Simulation summary

crystal; space group; method; surface energy γ [J m⁻²]
trigonal Cu2Mg2Ca3Sb4 (0001); P-3m1, no. 164; r²SCAN; 0.60